W_Si substitutional defect at the (112) symmetric [1-10]-tilt grain boundary in C11b WSi2, areal concentration: one antisite defect in every 0.82 nm² by RPBE (remark: not checked against measurements) -> Rice-Wang strengthening energy per antisite atom (positive = strengthening, negative = embrittling), antisite atom at its most stable site on either fracture surface 0.22 eV
Si substituting for Ni at the (110) twin boundary in MnP-type NiSi, one antisite atom per 0.68 nm² by PBEsol (remark: not checked against measurements; the fracture surfaces are metastable) -> Rice-Wang strengthening energy per antisite atom (positive = strengthening, negative = embrittling), antisite atom at its most stable site on either fracture surface -1.83 eV
Si occupying Mo sites at the coincidence-lattice interface of tetragonal MoSi2(110) against N-terminated TaN(0001) (WC structure), one antisite atom per 0.71 nm², 4:9 coincidence of surface cells, 0.1° rotation, TaN strained by 2.8% and 2.5% by RPBE (remark: the same calculation in r2SCAN missed its lab check; an idealized interface, with no sites tried inside the TaN; the fracture surfaces are metastable) -> change in work of separation per antisite atom from the Rice–Wang model, antisite on the MoSi2 fracture surface, negative for embrittlement -1.57 eV
Si substituting for Ti at the coincidence interface of C54 TiSi2(001) with Ta-terminated WC-type TaN(0001), 1 antisite/1.38 nm², supercell matching 7:19 surface cells, rotation θ = 4.2°, ε(TaN) = -1.2%, -1.8%, with a < b < c by r²SCAN (remark: this method missed its lab check; an idealized interface, with no sites tried inside the TaN; the host has moments that may be an artifact; the conductor would break within itself first) -> change in work of separation per antisite atom from the Rice–Wang model, antisite on the TiSi2 fracture surface, negative for embrittlement -0.56 eV, change in work of separation normalized by interface area, antisite atom on the TiSi2 fracture surface -0.07 J m⁻²
Si occupying W sites at the coincidence-lattice interface of tetragonal WSi2(110) against Ta-terminated TaN(0001) (WC structure), one antisite atom per 0.71 nm², 4:9 coincidence of surface cells, 0.2° rotation, TaN strained by 3.1% and 2.3% by PBEsol (remark: the same calculation in r2SCAN missed its lab check; an idealized interface, with no sites tried inside the TaN; the conductor would break within itself first) -> change in work of separation per antisite atom from the Rice–Wang model, antisite on the TaN fracture surface, negative for embrittlement -0.92 eV
substitutional Sc on the Al site at the Al3Sc(111)/Ti(0001) coincidence interface, antisite coverage of one per 0.87 nm², surface unit cells matched 1:4, relative rotation 0°, -1.6% and -1.6% strain on Ti by PBEsol (remark: the same calculation in r2SCAN missed its lab check; an idealized interface, with no sites tried inside the Ti; the conductor would break within itself first) -> change in work of separation per antisite atom from the Rice–Wang model, antisite on the Al3Sc fracture surface, negative for embrittlement -0.35 eV
Si substituting for Co at the coincidence interface of B20 CoSi(001) with TiN(001), one antisite atom per 0.77 nm², 4:9 coincidence of surface cells, 0° rotation, TiN strained by -2.4% and -2.4% by r²SCAN (remark: this method missed its lab check; an idealized interface, with no sites tried inside the TiN; the host has moments that may be an artifact; the interface was relaxed in a higher electronic state) -> change in work of separation per antisite atom from the Rice–Wang model, antisite on the CoSi fracture surface, negative for embrittlement -0.44 eV, change in work of separation normalized by interface area, antisite atom on the CoSi fracture surface -0.09 J m⁻²
Mo substituting for Si at the coincidence interface of tetragonal MoSi2(110) with N-terminated wurtzite AlN(000-1), one antisite atom per 0.71 nm², 4:9 coincidence of surface cells, 0.1° rotation, AlN strained by -2.8% and -3.1% by r²SCAN (remark: this method missed its lab check; an idealized interface, with no sites tried inside the AlN; the conductor would break within itself first; the fracture surfaces are metastable) -> change in work of separation per antisite atom from the Rice–Wang model, antisite on the MoSi2 fracture surface, negative for embrittlement -0.87 eV, change in work of separation normalized by interface area, antisite atom on the MoSi2 fracture surface -0.20 J m⁻²
Cu substitution for Al at the (112)[1-10] symmetric tilt GB in CuAl2 (θ phase), areal concentration: one antisite defect in every 0.83 nm² by RPBE (remark: not checked against measurements; the fracture surfaces are metastable) -> Rice-Wang change in work of separation per antisite atom, with the antisite atom left at its as-cleaved site (negative = embrittling) 0.36 eV
Sc substituting for Al at the metastable form of the coincidence interface of Al3Sc(111) with N-terminated wurtzite AlN(000-1), one antisite atom per 1.16 nm², 4:13 coincidence of surface cells, 13.9° rotation, AlN strained by 3.2% and 3.2% by r²SCAN (remark: this method missed its lab check; an idealized interface, with no sites tried inside the AlN; the clean interface may be only metastable; the fracture surfaces are metastable; a lower, rearranged form isn't counted; the conductor would break within itself first) -> change in work of separation per antisite atom from the Rice–Wang model, antisite on the Al3Sc fracture surface, negative for embrittlement 0.25 eV, change in work of separation normalized by interface area, antisite atom on the Al3Sc fracture surface 0.03 J m⁻²
W substituting for Si at the coincidence interface of tetragonal WSi2(110) with N-terminated TiN(111), one antisite atom per 0.71 nm², matched at 4:9 surface cells, rotated by 0.2°, TiN strained by 1.2% and 0.4% by PBEsol (remark: the same calculation in r2SCAN missed its lab check; an idealized interface, with no sites tried inside the TiN) -> change in work of separation per antisite atom from the Rice–Wang model, antisite on the WSi2 fracture surface, negative for embrittlement -0.88 eV
Al substituting for Rh at the Σ3 (112)[1-10] symmetric tilt grain boundary in CsCl-type RhAl, one antisite atom per 0.87 nm² by r²SCAN (remark: not checked against measurements) -> Rice-Wang strengthening energy per antisite atom (positive = strengthening, negative = embrittling), antisite atom at its most stable site on either fracture surface -1.57 eV, change in the work of separation per unit area, antisite atom at its most stable site on either fracture surface -0.29 J m⁻², surface segregation energy of an antisite defect in bulk RhAl, most stable site on either fracture surface, negative if bound -2.87 eV
Al_Ni substitutional defect at the Σ7 (321)[-111] symmetric tilt GB in NiAl (CsCl type), areal concentration: one antisite defect in every 0.92 nm² by r²SCAN (remark: not checked against measurements) -> Rice-Wang strengthening energy per antisite atom (positive = strengthening, negative = embrittling), antisite atom at its most stable site on either fracture surface -0.53 eV, change in the work of separation per unit area, antisite atom at its most stable site on either fracture surface -0.09 J m⁻², surface segregation energy of an antisite defect in bulk NiAl, most stable site on either fracture surface, negative if bound -1.42 eV
Sc-for-Al substitution at the CSL interface of Al3Sc(111) and N-terminated TiN(111), one antisite atom per 0.87 nm², 1:4 coincidence of surface cells, 0° rotation, TiN strained by -3.4% and -3.4% by RPBE (remark: the same calculation in r2SCAN missed its lab check; an idealized interface, with no sites tried inside the TiN; the conductor would break within itself first) -> change in work of separation per antisite atom from the Rice–Wang model, antisite on the TiN fracture surface, negative for embrittlement -2.71 eV
Al substituting for Ir at the coincidence interface of IrAl(110) with Ta-terminated WC-type TaN(0001), one antisite atom per 1.14 nm², 9:16 coincidence of surface cells, 5.9° rotation, TaN strained by -0.4% and -4.2% by PBEsol (remark: the same calculation in r2SCAN missed its lab check; an idealized interface, with no sites tried inside the TaN; the conductor would break within itself first) -> change in work of separation per antisite atom from the Rice–Wang model, antisite on the TaN fracture surface, negative for embrittlement -0.05 eV
Ti substituting for Si at the coincidence interface of C54 TiSi2(001) with bcc Ta(110), one antisite atom per 1.18 nm², matched at 6:15 surface cells, rotated by 10.7°, Ta strained by 1.6% and 0.2%, with a the shortest axis and c the longest by r²SCAN (remark: this method missed its lab check; an idealized interface, with no sites tried inside the Ta; the conductor would break within itself first) -> Rice–Wang work-of-separation change per antisite atom with the antisite on the Ta fracture surface, negative if embrittling 2.81 eV, change in the work of separation per area (antisite atom on the Ta fracture surface) 0.38 J/m²
Ti substituting for Si at the (131) twin boundary in C54 TiSi2, one antisite atom per 0.73 nm², with a the shortest axis and c the longest by PBEsol (remark: not checked against measurements) -> Rice-Wang change in work of separation per antisite atom, with the antisite atom left at its as-cleaved site (negative = embrittling) 0.11 eV
Al occupying Ru sites at the coincidence-lattice interface of RuAl(110) against Si-terminated SiC(111) of the 3C polytype, one antisite atom per 1.64 nm², 13:20 coincidence of surface cells, 16.1° rotation, SiC strained by 0.8% and -1.3% by RPBE (remark: the same calculation in r2SCAN missed its lab check; an idealized interface, with no sites tried inside the SiC) -> change in work of separation per antisite atom from the Rice–Wang model, antisite on the RuAl fracture surface, negative for embrittlement -0.58 eV
Ru substituting for Al at the metastable form of the coincidence interface of RuAl(110) with O-terminated α-quartz SiO2(0001), one antisite atom per 1.26 nm², 10:6 coincidence of surface cells, 0° rotation, SiO2 strained by 1.1% and -1% by RPBE (remark: the same calculation in r2SCAN missed its lab check; an idealized interface, with no sites tried inside the SiO2; the partner has distorted; the clean interface may be only metastable; the host has moments that may be an artifact; the interface was relaxed in a higher electronic state; the conductor would break within itself first; the fracture surfaces are metastable; the bare oxygen-rich face may have a lower form) -> change in work of separation per antisite atom from the Rice–Wang model, antisite on the RuAl fracture surface, negative for embrittlement 0.20 eV
Si substituting for Ni at the Σ5 (310)[001] symmetric tilt grain boundary in fluorite NiSi2, one antisite atom per 0.92 nm² by r²SCAN (remark: not checked against measurements; the fracture surfaces are metastable; the cut leaves faces that lie above the crystal's plain ones) -> Rice-Wang strengthening energy per antisite atom (positive = strengthening, negative = embrittling), antisite atom at its most stable site on either fracture surface -1.02 eV, change in the work of separation per unit area, antisite atom at its most stable site on either fracture surface -0.18 J m⁻², surface segregation energy of an antisite defect in bulk NiSi2, most stable site on either fracture surface, negative if bound -2.63 eV
Cu substituting for Al at the metastable form of the coincidence interface of Al-terminated θ-CuAl2(001) with Ta-terminated WC-type TaN(0001), one antisite atom per 1.08 nm², 3:15 coincidence of surface cells, 15° rotation, TaN strained by 0.1% and -3.7% by RPBE (remark: the same calculation in r2SCAN missed its lab check; an idealized interface, with no sites tried inside the TaN; the clean interface may be only metastable; the conductor would break within itself first; the fracture surfaces are metastable) -> change in work of separation per antisite atom from the Rice–Wang model, antisite on the CuAl2 fracture surface, negative for embrittlement -0.75 eV
substitutional Al on the Ni site at the NiAl(110)/Ru(0001) coincidence interface, antisite coverage of one per 0.93 nm², surface unit cells matched 8:15, relative rotation 30°, -0.2% and -2.2% strain on Ru by RPBE (remark: the same calculation in r2SCAN missed its lab check; an idealized interface, with no sites tried inside the Ru; the conductor would break within itself first) -> Rice–Wang work-of-separation change per antisite atom with the antisite on the Ru fracture surface, negative if embrittling 0.54 eV
Ru on the Al site at the coincidence interface between RuAl(110) and N-terminated TiN(111), one antisite atom per 1.64 nm², 13:21 coincidence of surface cells, 11.3° rotation, TiN strained by 1.7% and -1.2% by PBEsol (remark: the same calculation in r2SCAN missed its lab check; an idealized interface, with no sites tried inside the TiN) -> change in work of separation per antisite atom from the Rice–Wang model, antisite on the RuAl fracture surface, negative for embrittlement 0.10 eV
Si substituting for Mo at the coincidence interface of tetragonal MoSi2(110) with bcc Ta(110), antisite coverage of one per 1.06 nm², surface unit cells matched 3:7, relative rotation 24.7°, 1.4% and -3.1% strain on Ta by RPBE (remark: the same calculation in r2SCAN missed its lab check; an idealized interface, with no sites tried inside the Ta; the conductor would break within itself first) -> Rice–Wang work-of-separation change per antisite atom with the antisite on the Ta fracture surface, negative if embrittling -1.60 eV